DFT results

* parallel bilayer of ZrS2 on GaSe midway between AbbA BcA and AbbA CaB stacking, sites lettered from the bottom, anions in capitals, strained to a common lattice: HSE06-D3(BJ) on r²SCAN+rVV10 geometries (remark: not checked against measurements) ΔV (top vacuum − bottom vacuum) -18.4 mV
* 5-layer stack of MoS2 in AbA BcB CbC BaB AbA stacking, sites lettered from the bottom, anions in capitals: HSE06-D3(BJ) on r²SCAN+rVV10 geometries (remark: not checked against measurements) ΔV (top vacuum − bottom vacuum) -103.1 mV, out-of-plane 2D polarisation (positive upwards) -0.913 pC/m
* antiparallel bilayer of CdI2-type PbCl2 on InSe in AbbA BaC stacking, sites lettered from the bottom, anions in capitals, strained to a common lattice: rev-vdW-DF2 (remark: not checked against measurements) ΔV (top vacuum − bottom vacuum) 39.7 mV, ω_shear (rigid layers) 13.0 cm-1, layer-breathing phonon frequency with the layers treated as rigid 24.0 cm-1
* pair of Ga₂S₃ monolayers isostructural with α-In₂Se₃ and stacked as AbBcA (lower, fourfold side down) and BaCcB (upper, fourfold side up), sites lettered from the bottom, anions in capitals: optB86b-vdW (remark: not checked against measurements) ΔV (top vacuum − bottom vacuum) 33.8 mV, ω_shear (rigid layers) 16.1 cm-1, layer-breathing phonon frequency with the layers treated as rigid 28.8 cm-1, interlayer electrostatic potential difference (top minus bottom, averaged over each layer's atoms) 31.2 mV
* antiparallel bilayer of HfSe2 on GaSe midway between AbbA BaC and AbbA CbA stacking, sites lettered from the bottom, anions in capitals, strained to a common lattice: HSE06-D3(BJ) on r²SCAN+rVV10 geometries (remark: not checked against measurements) ΔV (top vacuum − bottom vacuum) -20.1 mV
* antiparallel bilayer of CdI2-type CaCl2 on InSe midway between AbbA BaC and AbbA CbA stacking, sites lettered from the bottom, anions in capitals, strained to a common lattice: rev-vdW-DF2 (remark: not checked against measurements) ΔV (top vacuum − bottom vacuum) 89.1 mV
* a bilayer of WSSe (S-W-Se from the bottom) on MoSe2 midway between AbA BcB and AbA CaC stacking, sites lettered from the bottom, anions in capitals, strained to a common lattice: optB86b-vdW (remark: not checked against measurements) ΔV (top vacuum − bottom vacuum) 666.4 mV
* bilayer of PtSSe (S-Pt-Se from the bottom) on H-MoTe2 in AbA AcB stacking, sites lettered from the bottom, anions in capitals, strained to a common lattice: optB86b-vdW (remark: not checked against measurements) ΔV (top vacuum − bottom vacuum) 496.4 mV
* parallel bilayer of WSi2N4 on MoSi2N4 midway between AbBcBbA BcCaCcB and AbBcBbA CaAbAaC stacking, sites lettered from the bottom, anions in capitals, strained to a common lattice: rev-vdW-DF2 (remark: not checked against measurements) ΔV (top vacuum − bottom vacuum) 1.5 mV
* antiparallel HfS₂ homobilayer with the stacking sequence AbC AcB, at -4% biaxial strain, sites lettered from the bottom, anions in capitals: optB86b-vdW (remark: not checked against measurements) ΔV (top vacuum − bottom vacuum) 82.6 mV, ω_shear (rigid layers) 13.2 cm-1, layer-breathing phonon frequency with the layers treated as rigid 31.7 cm-1, interlayer electrostatic potential difference (top minus bottom, averaged over each layer's atoms) 70.2 mV
* anti-aligned PtSe₂-on-HfSe₂ bilayer in the AbC AcB registry, sites lettered from the bottom, anions in capitals, strained to a common lattice: rev-vdW-DF2 (remark: not checked against measurements) ΔV (top vacuum − bottom vacuum) -43.6 mV, ω_shear (rigid layers) 14.2 cm-1, layer-breathing phonon frequency with the layers treated as rigid 27.5 cm-1
* antiparallel ZrSe₂ homobilayer with the stacking sequence AbC AcB, at +4% biaxial strain, sites lettered from the bottom, anions in capitals: HSE06-D3(BJ) on r²SCAN+rVV10 geometries (remark: not checked against measurements) ΔV (top vacuum − bottom vacuum) 21.5 mV
* a 5-layer stack of BN in Ab Ca Ac Ca Ab stacking, sites lettered from the bottom, anions in capitals: HSE06-D3(BJ) on r²SCAN+rVV10 geometries (remark: not checked against measurements) ΔV (top vacuum − bottom vacuum) 0.0 mV, out-of-plane 2D polarisation (positive upwards) 0.000 pC/m
* bilayer 3R-WSe₂ with stacking sequence AbA-BcB from bottom to top, under a vertical pressure of 8 GPa, sites lettered from the bottom, anions in capitals: HSE06-D3(BJ) on r²SCAN+rVV10 geometries (remark: not checked against measurements) ΔV (top vacuum − bottom vacuum) -127.6 mV
* 4-layer WS₂ nanosheet with mixed stacking (AbA BcB CbC BaB), sites lettered from the bottom, anions in capitals: HSE06-D3(BJ) on r²SCAN+rVV10 geometries (remark: not checked against measurements) ΔV (top vacuum − bottom vacuum) -96.9 mV, out-of-plane 2D polarisation (positive upwards) -0.858 pC/m
* antiparallel bilayer of PtS2 on HfS2 midway between AbC AcB and AbC BaC stacking, sites lettered from the bottom, anions in capitals, strained to a common lattice: HSE06-D3(BJ) on r²SCAN+rVV10 geometries (remark: not checked against measurements) ΔV (top vacuum − bottom vacuum) -55.5 mV